Computed values

- NbIr$_8$ (I4/mmm), neutral Nb antisite on the Ir site (next to 11 Ir and 1 Nb), 27-atom cell, Nb-rich growth conditions: DFT-r2SCAN E$_{form}$ -1.51 eV
- BaHgSnS$_4$ (Ama2), neutral Hg self-interstitial, 28-atom supercell, referenced to the pure elements: PET-OMat-S (machine-learned potential) E$_{form}$ 0.62 eV
- CdZn2Se2Te (P3m1), neutral Zn vacancy (next to 1 Se and 3 Te), 24-atom cell, from the pure elements: DFT-HSE06 (remark: doubtful: it includes the strain energy of another functional's geometry) E$_{form}$ 3.36 eV
- Cs$_2$IrPdO$_6$ (P$\bar{3}$m1), neutral Pd self-interstitial, 30-atom supercell, referenced to the pure elements: DFT-r2SCAN (remark: not the ground state) E$_{form}$ 0.96 eV
- Hf$_2$SSe$_3$ (P3m1), neutral Se monovacancy (site 2 of 3), 24-atom supercell, referenced to the pure elements: rev-vdW-DF2 E$_{form}$ 3.72 eV
- VPd14Ga (P4/mmm), neutral Pd vacancy (site 2 of 5), 32-atom cell, from the pure elements: r2SCAN+D3(BJ)-ATM E$_{form}$ 1.21 eV
- Nb2W2S3Se5 (Pm), neutral S-on-Se antisite (site 5 of 5), 24-atom cell, from the pure elements: MACE-MPA-0 (machine-learned potential) (remark: doubtful: it includes the strain energy of another functional's geometry) E$_{form}$ -0.34 eV
- FrRb$_2$TaTe$_4$ (I$\bar{4}$2m), neutral Ta monovacancy, 32-atom supercell, referenced to the pure elements: DFT-r2SCAN E$_{form}$ 4.64 eV
- Pd$_3$Ag$_2$Al (C2/m), neutral Ag monovacancy (site 3 of 3), 36-atom supercell, referenced to the pure elements: r2SCAN+D3(BJ)+SOC (remark: doubtful: it includes the strain energy of another functional's geometry) E$_{form}$ 1.64 eV
- ZrPdAs (P31m), neutral As self-interstitial, 27-atom supercell, referenced to the pure elements: PET-OMat-S (machine-learned potential) E$_{form}$ 3.25 eV
- Pd$_5$Au$_2$Ag (Pbam), neutral Au monovacancy, 32-atom supercell, referenced to the pure elements: OFR2 (remark: doubtful: it includes the strain energy of another functional's geometry) E$_{form}$ 1.82 eV
- YMnRuC$_2$ (I$\bar{4}$m2), neutral Y monovacancy, 25-atom supercell, referenced to the pure elements: DFT-PBEsol E$_{form}$ 3.47 eV
- SrY$_2$Al$_9$ (R$\bar{3}$m), neutral Sr monovacancy, 48-atom supercell, referenced to the pure elements: DFT (LDA) (remark: doubtful: it includes the strain energy of another functional's geometry) E$_{form}$ 2.30 eV
- La$_2$Ni$_3$P$_4$ (P$\bar{4}$m2), neutral La monovacancy, 36-atom supercell, referenced to the pure elements: DFT (LDA) (remark: doubtful: it includes the strain energy of another functional's geometry) E$_{form}$ 5.34 eV
- GeGa$_4$Se$_7$ (Pc), neutral Se monovacancy (site 6 of 7), 48-atom supercell, referenced to the pure elements: PET-OMat-S (machine-learned potential) E$_{form}$ 1.76 eV
- Ca$_4$Cu (P$\bar{1}$), neutral Ca monovacancy (7-fold site), 30-atom cell, Cu-rich growth conditions: DFT-HSE06 (remark: doubtful: it includes the strain energy of another functional's geometry) E$_{form}$ 1.15 eV
- Si2GeSn (R3m), neutral Ge vacancy (site 1 of 2), 32-atom cell, from the pure elements: vdW-DF3-opt2 (remark: doubtful: it includes the strain energy of another functional's geometry) E$_{form}$ 1.34 eV
- CaMn$_4$Al$_8$ (Immm), neutral Ca antisite on the Al site (12-fold site), 26-atom supercell, referenced to the pure elements: LAK (remark: doubtful: it includes the strain energy of another functional's geometry) E$_{form}$ 0.10 eV
- Pb$_8$S$_4$Se$_3$Te (P$\bar{1}$), neutral Se antisite on the S site (site 2 of 2), 32-atom supercell, referenced to the pure elements: optB88-vdW E$_{form}$ 0.26 eV
- Ta$_2$W$_5$MoN$_8$ (P1), neutral W monovacancy (site 2 of 5), 32-atom supercell, referenced to the pure elements: DFT-PBEsol E$_{form}$ -1.50 eV
- Y$_6$CoSn$_2$ (P31m), neutral Y antisite on the Sn site, 27-atom supercell, referenced to the pure elements: DFT-r2SCAN E$_{form}$ 2.35 eV
- HfZr$_3$Sb$_2$As$_2$ (P3m1), neutral Zr monovacancy (site 2 of 3), 32-atom supercell, referenced to the pure elements: rev-vdW-DF2 (remark: doubtful: it includes the strain energy of another functional's geometry) E$_{form}$ 2.87 eV
- Ti$_6$FeIn$_2$ (P$\bar{6}$2m), neutral Fe antisite on the In site, 27-atom supercell, referenced to the pure elements: DFT-PBEsol E$_{form}$ 0.75 eV
- BePbZn6S8 (Cm), neutral Zn vacancy (site 2 of 6), 32-atom cell, from the pure elements: DFT-PBEsol E$_{form}$ 3.08 eV
- Hf$_2$TiNi$_4$Ge$_4$ (Immm), neutral Hf monovacancy, 33-atom supercell, referenced to the pure elements: SevenNet-l3i5 (machine-learned potential) E$_{form}$ 2.84 eV
- Pt2AuCu9 (P4/mmm), neutral Cu vacancy (site 2 of 4), 48-atom cell, from the pure elements: DFT-HSE06 (remark: doubtful: it includes the strain energy of another functional's geometry) E$_{form}$ 1.46 eV
- HfGe3Si2N8 (R3m), neutral Hf-on-Ge antisite, 28-atom cell, from the pure elements: DFT (LDA) (remark: doubtful: it includes the strain energy of another functional's geometry) E$_{form}$ -2.95 eV
- Hf2Sn2S5Se3 (Pm), neutral Sn-on-S antisite (site 2 of 5), 24-atom cell, from the pure elements: HSE06+D3(BJ) (remark: doubtful: it includes the strain energy of another functional's geometry) E$_{form}$ 4.43 eV
- HfIr$_2$Zn (Fm$\bar{3}$m), neutral Ir monovacancy, 32-atom supercell, referenced to the pure elements: r2SCAN+SOC E$_{form}$ 1.73 eV
- Ca$_5$Ag$_2$Al (Fmmm), neutral Al monovacancy, 32-atom supercell, referenced to the pure elements: rev-vdW-DF2 (remark: doubtful: it includes the strain energy of another functional's geometry) E$_{form}$ 1.19 eV
- CaMnIn$_5$ (P4/mmm), neutral In monovacancy (11-fold site), 28-atom supercell, referenced to the pure elements: DFT-r2SCAN E$_{form}$ 1.15 eV
- In4Ga4P7As (P1), neutral P vacancy (site 3 of 7), 32-atom cell, from the pure elements: optPBE-vdW (remark: doubtful: it includes the strain energy of another functional's geometry) E$_{form}$ 1.54 eV